Simulation summary

formula; case; theory; remark; result
dissociation of adsorbed Ir(acac)(CO)2 into adsorbed Ir(acac)(CO) and CO on Ir(111) holding 15.5 Zn adatoms per nm²; 1.61 nm² cell, acac: acetylacetonate; harmonic transition-state theory on r²SCAN+rVV10//rev-vdW-DF2; "the same calculation in rev-vdW-DF2 missed its lab check on clean surfaces' barriers; may be too fast, as any rise to the separated fragments isn't counted"; "log10 of the forward rate constant in s⁻¹ (200 °C) 2.9; log10 of the forward rate constant in s⁻¹ (300 °C) 4.7; log10 of the forward rate constant in s⁻¹ (400 °C) 6.0; log10 of the reaction probability per collision from the gas (300 °C) -3.5"
reaction Mo(CH2CHCH2)Cp(CO)2* → Mo(CH2CHCH2)(CO)2* + (Cp)* on Mo(321); -; harmonic transition-state theory on r²SCAN+rVV10//rev-vdW-DF2; "the same calculation in rev-vdW-DF2 missed its lab check on barriers; an adsorbate's ring lies on the surface, and has nearly left its metal"; "log10 of the forward rate constant in s⁻¹ (200 °C) 7.6; log10 of the forward rate constant in s⁻¹ (300 °C) 8.6; log10 of the forward rate constant in s⁻¹ (400 °C) 9.3"
CH3CCHCCH2(ads) → CH3CCHCCH(ads) + H(ads) on Al-terminated NiAl(100); -; harmonic transition-state theory on rev-vdW-DF2; this method missed its lab check on barriers; "log10 of the forward rate constant in s⁻¹ (200 °C) 4.0; log10 of the forward rate constant in s⁻¹ (300 °C) 5.7; log10 of the forward rate constant in s⁻¹ (400 °C) 6.9; log10 of the backward rate constant in s⁻¹ (300 °C, per site at unit coverages) 4.8"
reaction Ru(dmpd)2* + O* → Ru(CH3C(CH)CHC(CH2)CH3)(dmpd)* + OH* on Ru(10-15) precovered with 5.9 O per nm²; 1.69 nm² cell, dmpd: 2,4-dimethylpentadienyl; harmonic transition-state theory on rev-vdW-DF2; "this method missed its lab check on clean surfaces' barriers; the layer rearranges into a higher form than its reference, and a lower one may exist; the search may have missed a lower arrangement of the layer; may be too fast, as any rise to the separated fragments isn't counted"; "log10 of the forward rate constant in s⁻¹ (200 °C, per site at unit coverages) -3.4; log10 of the forward rate constant in s⁻¹ (300 °C, per site at unit coverages) -0.5; log10 of the forward rate constant in s⁻¹ (400 °C, per site at unit coverages) 1.5"
ring-opening step cyclo[CCCCHCHCH]* -> CCHCHCHCC* on the Rh(100) surface; -; harmonic transition-state theory on RPBE//rev-vdW-DF2; -; "log10 of the forward rate constant in s⁻¹ (200 °C) 6.7; log10 of the forward rate constant in s⁻¹ (300 °C) 7.9; log10 of the forward rate constant in s⁻¹ (400 °C) 8.7; log10 of the backward rate constant in s⁻¹ (300 °C) -4.9"
AlH3(ads) → AlH2(ads) + H(ads) on Al-terminated Ni2Al3(10-11); -; harmonic transition-state theory on rev-vdW-DF2; this method missed its lab check on barriers; "log10 of the forward rate constant in s⁻¹ (200 °C) 9.8; log10 of the forward rate constant in s⁻¹ (300 °C) 10.5; log10 of the forward rate constant in s⁻¹ (400 °C) 11.1; log10 of the backward rate constant in s⁻¹ (300 °C, per site at unit coverages) 9.9; log10 of the reaction probability per collision from the gas (300 °C) 0.0"
the reaction H2* + Cl* → HCl* + H* on Al-terminated RuAl(100) precovered with 5.6 Cl per nm²; 1.07 nm² cell; harmonic transition-state theory on optB88-vdW//rev-vdW-DF2; "the same calculation in rev-vdW-DF2 missed its lab check on clean surfaces' barriers; the search may have missed a lower arrangement of the layer"; "log10 of the forward rate constant in s⁻¹ (200 °C, per site at unit coverages) 0.5; log10 of the forward rate constant in s⁻¹ (300 °C, per site at unit coverages) 2.6; log10 of the forward rate constant in s⁻¹ (400 °C, per site at unit coverages) 4.0"
the reaction Si3H8* → SiH3SiHSiH3* + H* on Si-terminated tetragonal MoSi2(112) precovered with 6.5 Br per nm²; 1.24 nm² cell; harmonic transition-state theory on RPBE//rev-vdW-DF2; "the surface itself rearranges; the layer has a lower arrangement that the search missed; the layer rearranges into a higher form than its reference, and a lower one may exist; the reactant is unbound in this method, so this means little"; "log10 of the forward rate constant in s⁻¹ (200 °C) -11.9; log10 of the forward rate constant in s⁻¹ (300 °C) -7.8; log10 of the forward rate constant in s⁻¹ (400 °C) -4.9"
CH3F* → CH3* + F* on D0₂₃-ZrAl3(110), Al-terminated; -; harmonic transition-state theory on r²SCAN+rVV10//rev-vdW-DF2; the same calculation in rev-vdW-DF2 missed its lab check on barriers; "log10 of the forward rate constant in s⁻¹ (200 °C) 8.2; log10 of the forward rate constant in s⁻¹ (300 °C) 9.1; log10 of the forward rate constant in s⁻¹ (400 °C) 9.7; log10 of the backward rate constant in s⁻¹ (300 °C, per site at unit coverages) -13.4; log10 of the reaction probability per collision from the gas (300 °C) -2.9"
reaction Sc(Me-amd)3* → Sc(Me-amd)2* + Me-amd* on Al/Sc-terminated Al3Sc(111) precovered with 6.9 H per nm²; 2.03 nm² cell, Me-amd: N,N'-dimethylacetamidinate; harmonic transition-state theory on optB88-vdW//rev-vdW-DF2; "the same calculation in rev-vdW-DF2 missed its lab check on clean surfaces' barriers; the layer rearranges into a higher form than its reference, and a lower one may exist; the search may have missed a lower arrangement of the layer; may be too fast, as any rise to the separated fragments isn't counted"; "log10 of the forward rate constant in s⁻¹ (200 °C) 9.7; log10 of the forward rate constant in s⁻¹ (300 °C) 10.3; log10 of the forward rate constant in s⁻¹ (400 °C) 10.7; log10 of the reaction probability per collision from the gas (300 °C, if the layer doesn't block it) 0.0"